DFT results

| compound | system | theory | remark | result |
|---|---|---|---|---|
| reaction MoBr* → Mo* + Br* on Mo/Si-terminated tetragonal MoSi2(110) | - | harmonic transition-state theory on rev-vdW-DF2 | this method missed its lab check on barriers; the saddle has no imaginary mode on a rigid slab | log10 k_fwd (s⁻¹) at 200 °C 3.9; log10 k_fwd (s⁻¹) at 300 °C 5.4; log10 k_fwd (s⁻¹) at 400 °C 6.5; log10(k_rev/s⁻¹) at 300 °C, per site at unit coverages 10.7 |
| amorphous-phase In2O3 | In atom (neighbours O at 2.09, 2.23, 2.24, 2.34 and 2.58 Å; H at 1.83 Å; nearest metal In at 3.19 Å; 1.83 Å from the defect) at an O vacancy with one H 3.3 Å away (charge -1; as H on metal; the missing O was bonded to 3 In; the metals nearest to the vacant site are In at 1.4 Å, In at 1.9 Å, In at 2.3 Å, In at 3.1 Å and In at 3.8 Å) | HSE06 on r2SCAN geometries | such values missed their lab check, which had only other elements; a learned potential made the glass; metals trap two of the electrons, and in HSE06 such forms are almost never as stable as charge +1; the sign means little, as η is near 1 | quadrupole coupling constant C_Q of ¹¹⁵In 335 MHz; asymmetry parameter of the nuclear quadrupole interaction 0.86 |
| Ge-Ge bond cleavage by HF in the germanium cluster model GeH2(GeH3)-GeH3 in water | direct mechanism with no adduct intermediate, 4 additional explicit waters, etchant concentration 1 mol/L | ωB97M-V/SMD//B3LYP-D4 | this method missed its lab check | relative Gibbs energy of the pre-reactive complex (25 °C, separated reactants as zero) 27.6 kJ/mol; G(product complex) − G(separated reactants) at 25 °C 32.6 kJ/mol |
| the reaction Ni(CH2CHCH2)(Cp)* → Ni(Cp)* + CH2CHCH2* on Ni-terminated δ-Ni2Si(100) (axes b < a < c) precovered with 3.8 Cl per nm² | 1.05 nm² cell | harmonic transition-state theory on optB88-vdW//rev-vdW-DF2 | the same calculation in rev-vdW-DF2 missed its lab check on clean surfaces' barriers; the layer rearranges into a higher form than its reference, and a lower one may exist; the barrier may be too high, as the path starts above the reactants' lowest state; may be too fast, as any rise to the separated fragments isn't counted | log10 k_fwd (s⁻¹) at 200 °C 9.4; log10 k_fwd (s⁻¹) at 300 °C 10.1; log10 k_fwd (s⁻¹) at 400 °C 10.6 |
| vitreous HfSiO4 | reaction Si-O + NH3 → Si-NH2 + H-O of one molecule with one Si-O bond, one site chosen for a low-lying TS, d(Si–O) = 1.6 Å, ∠Si–O–Si = 130°, 4 O on the attacked Si, 2 Si on the leaving O | r2SCAN on r2SCAN+rVV10 geometries | the same calculation in r2SCAN+rVV10 missed its lab check on reaction energies; a learned potential made the glass; the search is unsure in glasses with a metal; the attacked bond doesn't fully break | Δ_rE relative to the infinitely separated molecule and glass, negative if exoergic -0.17 eV |
| amorphous mixed oxide of indium, gallium and zinc in the atomic proportions 2:1:2 | O atom (bonded to 1 In and 2 Ga; to 2 In and 2 Ga without the defect; 2.84 Å from the defect) at an O vacancy (charge +2; the missing O was bonded to 2 In and 1 Zn; nearest metals In at 2.3 Å, Zn at 2.6 Å, Zn at 2.8 Å, In at 2.9 Å and Zn at 3.2 Å) | r²SCAN | not checked against measurements; a learned potential made the glass; without the cell's charged background, about 0.2 eV higher per unit of positive charge; with the core hole its sign may differ | initial-state chemical shift of the O 1s binding energy from its mean in the defect-free film 1.05 eV; initial-state contribution to the O 1s binding energy shift, referenced to the same atom with no defect present 0.26 eV |
| zincblende Si0.5Ge0.5 | P incorporated on the Ge sublattice next to O at an interstitial site (P(Ge)–O(i)), an ordered alloy, charge -1, C2v symmetry, local vibrational mode: the 2nd highest of 8 | r²SCAN | - | harmonic frequency 575 cm-1; harmonic vibrational frequency (64-site supercell, single k-point) 574 cm-1; ω_harm (¹⁶O→¹⁸O at defect O) 559 cm-1 |
| aqueous cleavage of the Si-O bond of Si(C(CH3)3)(CH3)2-OSiH3 (a cluster model of a silylated oxide or low-k film) by water (helped by H3PO4) | direct mechanism with no adduct intermediate, 3 additional explicit waters, etchant concentration 1 mol/L | ωB97M-V/C-PCM//B3LYP-D4 | this method missed its lab check; the change with temperature is unreliable | base-10 logarithm of the per-bond Eyring rate in s⁻¹ at 80 °C and an etchant concentration of 1 mol L⁻¹ -8.2; base-10 logarithm of the per-bond Eyring rate in s⁻¹ at 160 °C and an etchant concentration of 1 mol L⁻¹ -6.2 |
| reaction AlH3(N(CH3)3)* → AlH3* + N(CH3)3* on Al-terminated θ-CuAl2(001) precovered with 3.3 (Cp) per nm² | periodic surface cell of 1.83 square nanometres | harmonic transition-state theory on r2SCAN+rVV10//rev-vdW-DF2 | the same calculation in rev-vdW-DF2 missed its lab check on clean surfaces' barriers; the surface itself rearranges; an adsorbed state may be short-lived; the barrier may be far too high, as the path may not begin at the reactant's lowest pose; the saddle has no imaginary mode on a rigid slab; the layer rearranges into a higher form than its reference, and a lower one may exist; the search may have missed a lower arrangement of the layer; may be too fast, as any rise to the separated fragments isn't counted | log10 k_fwd (s⁻¹) at 200 °C 5.4; log10 k_fwd (s⁻¹) at 300 °C 6.8; log10 k_fwd (s⁻¹) at 400 °C 7.7 |
| OH-terminated α-Al2O3(0001) with a bridging-OH coverage of 15.3 per nm² | reaction O-H* + Ni(iPr-amd)2 → O-Ni(iPr-amd)* + HiPr-amd (first ligand exchange; iPr-amd = N,N'-diisopropylacetamidinato), 1.37 nm² simulation cell | r2SCAN+rVV10 | crowded by its periodic images | Bader partial charge of the reacting oxygen atom at the transition state -1.56 e; Bader partial charge of the reacting hydrogen atom at the transition state 0.57 e; Bader partial charge of the reacting nickel atom at the transition state 1.23 e |
| amorphous SiO2 bearing 4.1 OH groups per square nanometer | C atom (in a molecule with no bond to the surface; bonded to 3 H and C; one of 3 alike) of intact adsorbed tBuCOOH, θ = 0.69 nm⁻² | PBEsol ΔSCF on r2SCAN+rVV10 geometries | not checked against measurements; one small patch, and a learned potential made the glass; the surface is metastable, as it has a lower form | core-level C 1s binding-energy shift (relative to C bonded to 3 H and C in gaseous tBuCOOH, a mean over 3 such atoms) -0.54 eV |
| clean AlAs(001)-c(4×4)β surface | reaction PH3(g) → PH2* + H* (dissociative adsorption) at the two atoms of one dimer (bare As and bare As), middle dimer of its block, 1.28 nm² cell | r2SCAN+rVV10 | its k-points omit Γ, so the gap may be too wide | highest occupied level of the slab relative to the vacuum level before the reaction -5.33 eV; lowest unoccupied eigenvalue of the slab prior to the step (E_vac = 0) -4.15 eV |
| the gas-phase protolysis AlF2I + HI → AlFI2 + HF | - | transition-state theory with Eckart tunneling on PW6B95-D3(BJ)//ωB97X-D3(BJ) | the same calculation in ωB97M-V missed its lab check on rates | common logarithm of the high-pressure limiting rate coefficient in cm³ molecule⁻¹ s⁻¹ at 100 °C -14.3; common logarithm of the high-pressure limiting rate coefficient in cm³ molecule⁻¹ s⁻¹ at 200 °C -13.5; common logarithm of the high-pressure limiting rate coefficient in cm³ molecule⁻¹ s⁻¹ at 300 °C -13.3; common logarithm of the high-pressure limiting rate coefficient in cm³ molecule⁻¹ s⁻¹ at 400 °C -13.2 |
| bare Rh(111) surface | Cl atom (in Cl3MoO; bonded to Mo, and to Rh of the surface; one of 2 alike) of the adsorbed product of the step MoOCl4 → MoOCl3* + Cl*, θ = 1.01 nm⁻² | RPBE ΔSCF on r2SCAN+rVV10 geometries | its lab check passed, but had no case like this; the product may have lower forms | Cl 2p3/2 binding energy (referenced to the Fermi level, calibrated to one measured line) 198.48 eV |
| diamond cubic Si | Bi at a substitutional site next to Bi at a substitutional site (BiSi–BiSi), net magnetization 1 μB (q = +1), 0 μB (q = 0) | r²SCAN | one charge is never the lowest (negative U); it has rearranged away from the named sites; the pair isn't bound at some charges; one vibration describes it poorly; such values missed their lab check | Huang–Rhys factor S for relaxation in charge state +1 from the geometry of charge state 0 50; ħω_eff, charge state q = +1, along the +1/0 configuration coordinate 7 meV; ħω_eff, charge state q = 0, along the +1/0 configuration coordinate 7 meV; emission bandwidth at 0 K for hole capture by a center of charge 0 0.08 eV |
| isolated slab with 6 metal-atom layers built from bulk P42/nmc ZrO2 in the (101) orientation | indexed to 3.6 Å × 3.6 Å × 5.2 Å, 2 H2O adsorbed on either face, 2 Y for Zr with 1 O vacancy per 45 Å² of cell area, dopants mid-slab | one-shot HSE06 on r2SCAN+rVV10 orbitals and geometries | not checked against measurements | solution energy E_sol with respect to C-type Y2O3 and monoclinic ZrO2 -0.056 eV per Y |